{"formula": "trigonal PbZn5S5Se", "sg": "No. 156", "case": "using the HgZn5S5Se cell parameters", "xc": "RS-DDH", "computed band gap [eV]": 1.85}
{"formula": "tetragonal PuSe2", "sg": "No. 129", "xc": "HISS", "computed band gap [eV]": 0.00}